formula  case  functional  remark  result
β-ZrF4(100) carrying one extra ZrF4 formula unit  reaction Zr(CH3)2* + F* + Al(CH3)3(g) → Zr(CH3)3* + AlF(CH3)2(g) at the added Zr atom (originally bonded to 6 F), surface unit cell of 1.54 nm²  ωB97M-V//r2SCAN+rVV10  not checked against measurements  energy change on ligand uptake 0.76 eV
(111)-oriented polar orthorhombic Hf0.5Zr0.5O2 (space group Pca2_1) between short-circuited (0001)-oriented ruthenium electrodes  6 cation planes thick, ordered alloy, hcp Ru strained to fit the film, abrupt single-domain model, polarization counted from cubic fluorite, with 1/2 O removed for each outermost cation at its top interface, polarized away from the top interface  RPBE on r2SCAN+rVV10 geometries  not checked against measurements  n-type Schottky barrier shift at the top interface with respect to the stoichiometric case -0.20 eV
SiO2 on the polar planes of GaN  Si atom (bonded to 4 O at 1.58 to 1.66 Å; 4.4 Å from the defect's centre; 2.4 Å into the amorphous SiO2 from the interface at the N face (000-1) of GaN) at interstitial H (charge -1; 4.0 Å into the amorphous SiO2 from the interface at the N face (000-1) of GaN) in a stack  PBEsol ΔSCF on HSE06 geometries  atoms' shifts narrowly missed their lab check; one small model of the interface; atoms move off their sites; the frozen core made Si's shifts 12% too large in test molecules  final-state term in ΔE_B(Si 2p), taking the interior mean of the defect-free amorphous SiO2 as zero -0.30 eV
aqueous-phase oxidation of GeH(OH)2-SiH3 (a cluster representing SiGe) at the Ge-Si bond by the HO2⁻ ion  stepwise oxidation mechanism, 3 additional explicit waters, etchant concentration 1 mol/L  LC-ωPBE-D3(BJ)/SMD//B3LYP-D4  this method missed its lab check; the change with temperature is unreliable; ωB97M-V's barriers for Ge and SiGe are far above those from measured etch rates  log10 of the pseudo-first-order Eyring rate constant per bond in s⁻¹ at 80 °C and 1 mol/L etchant 1.6
P6_3mc ZnO with a substitutional Sn_Zn concentration of 5.9×10²⁰ cm⁻³ (1.39% of Zn sites)  periodic charge-neutral doping, pristine r2SCAN lattice constants, SOC not included  r2SCAN meta-GGA  not checked against measurements; its carriers just fill a band of the ordered array, and might be free in a random alloy  calculated lowest unoccupied minus highest occupied band energy in the doped supercell over the k-point set 0.083 eV
Ru cluster with 2 atoms on Cu(100)  before reaction with the surface  DFT (PBEsol)  the same calculation in r2SCAN+rVV10 missed its lab check  energy of the heaped or upright form less the flat-lying form 2.48 eV
YF3 (010)  reaction Y(CH3)2* + F* + Al(CH3)3(g) → Y(CH3)3* + AlF(CH3)2(g) at a top Y atom (originally bonded to 8 F), surface unit cell of 1.66 nm²  RPBE//r2SCAN+rVV10  not checked against measurements  energy change on ligand uptake 2.14 eV
Ca-alloyed BaZrO3 perovskite with 4 Ca on the Ba sublattice per 8 formula units  single SQS cell, stress σ = 0, SG Pm, pseudocubic setting with a ≤ b ≤ c  r2SCAN+rVV10  this method missed its lab check; the perovskite cell's tilts and polarity may come from its cation order; the cell is polar, so this may be a frozen ferroelectric's response  frequency of the soft mode polarized along a 71 cm-1; soft-mode wavenumber along b 66 cm-1; soft phonon frequency for polarization along c 160 cm-1; relative weight of the soft mode in the phonon part of the permittivity (E ∥ a) 0.16; soft-mode fraction of the ionic dielectric constant along b 0.33; soft-mode fraction of the ionic dielectric constant along c 0.13
gas-phase dissociative electron attachment e⁻ + Hf(vinyl)(OMe)3 → Hf(OMe)3 + C2H3⁻  -  PBE0-D3(BJ)//ωB97X-D3(BJ)  not checked against measurements  thermochemical onset at 0 K 3.09 eV
isolated Rh⁰–Ag⁰ atom pair  classical trajectories on the repulsive branch of the lowest potential curve found, Ag impinging on stationary Rh, laboratory impact energy  scalar-relativistic r2SCAN  not checked against measurements  −(1/N)(dE/dx)_n at E = 205 eV 508 eV Å²; −(1/N)(dE/dx)_n at E = 614 eV 980 eV Å²; −(1/N)(dE/dx)_n at E = 2048 eV 1880 eV Å²; −(1/N)(dE/dx)_n at E = 6145 eV 3120 eV Å²
Cl adatom on C6H6-precovered, Si-terminated Mo3Si(110) (3.0 C6H6 per nm²)  2.03 nm² surface supercell  optB88-vdW//rev-vdW-DF2  the same calculation in rev-vdW-DF2 missed its lab check on clean surfaces; the clean surface's cell may differ in width  shift in adsorption energy vs. the clean surface (positive if weaker) -0.20 eV
reaction CoO(Cp)* → CoO* + (Cp)* on Co(0001)  -  RPBE//rev-vdW-DF2  the saddle has no imaginary mode on a rigid slab; the barrier may be far too high, as the path may not begin at the reactant's lowest pose  activation energy from the adsorbed reactant 1.43 eV
anatase TiO2 supercell of 8 formula units with 2 La and 1 W substituting for Ti  relaxed to zero stress, lowest-energy configuration sampled  HSE06 on r2SCAN+rVV10 geometries  the same calculation in r2SCAN+rVV10 missed its lab check; the rutile cell is partly reconstructed; the anatase cell is probably only metastable; the anatase cell is partly reconstructed; these methods wrongly put other TiO2 phases below rutile  energy difference ΔE relative to the rutile structure -136.1 meV per formula unit
gas-phase dissociation AlCl(NMe2) → AlCl + NMe2  -  CCSD(T)//ωB97X-D3(BJ)  not checked against measurements  BDE at 0 K 1.93 eV
m-hafnium(IV) oxide  Sr-on-Hf substitution, total magnetic moment 0 μB for q = 0 and 1 μB for q = -1, metastable configuration at q = -1  r2SCAN meta-GGA  one charge is never the lowest (negative U); one vibration describes it poorly; from an extrapolated curve; such values missed their lab check  HR factor, q = 0, starting at the q = -1 geometry 63
NH3-promoted Si–N hydrolysis of the silicon nitride model cluster Si(NH2)3-N(SiH3)2 in water  3 extra explicit H2O, [etchant] = 1 M, associative pathway  r2SCAN-D4/SMD//B3LYP-D4  this method missed its lab check  Gibbs free energy of the reactant complex relative to the separated reactants at 25 °C 15.7 kJ mol⁻¹; activation free energy ΔG‡ from the isolated reactants to TS1 at 25 °C (H transfer with formation of the Si-O bond) 51.5 kJ mol⁻¹; G(first intermediate, adduct) − G(separated reactants) at 25 °C 51.5 kJ mol⁻¹; ΔG‡(TS2, H transfer) measured from the separated reactants at 25 °C 48.7 kJ mol⁻¹; G_rel of intermediate 2 (adduct, 25 °C, reference: reactants at infinite separation) 3.7 kJ mol⁻¹; free energy of adduct intermediate IM3 with respect to the isolated reactants at 25 °C 27.2 kJ mol⁻¹